Computed values

[r2SCAN] La2AgZn16 (R3m): field gradient Vzz (Ag) = -0.86 ×10²¹ V/m², field gradient's asymmetry (Ag) = 0.00
[r2SCAN] Y3PtIn3Si2 (P-62m): field gradient Vzz (Y) = 1.16 ×10²¹ V/m², field gradient's asymmetry (Y) = 0.38, field gradient Vzz (In) = -9.80 ×10²¹ V/m², field gradient's asymmetry (In) = 0.14, quadrupole coupling size (In) = 183 MHz, highest NQR line (In) = 30.5 MHz
[r2SCAN] SrCoIn4 (Cmcm): field gradient Vzz (Sr) = 2.96 ×10²¹ V/m², field gradient's asymmetry (Sr) = 0.20, quadrupole coupling size (Sr) = 21.9 MHz, highest NQR line (Sr) = 3.63 MHz, field gradient Vzz (Co) = -1.51 ×10²¹ V/m², field gradient's asymmetry (Co) = 0.30
[r2SCAN] MgPd4P2 (Cmmm): field gradient Vzz (Mg) = -1.31 ×10²¹ V/m², field gradient's asymmetry (Mg) = 0.35, quadrupole coupling size (Mg) = 6.30 MHz, highest NQR line (Mg) = 1.85 MHz, field gradient Vzz (P) = 1.87 ×10²¹ V/m², field gradient's asymmetry (P) = 0.42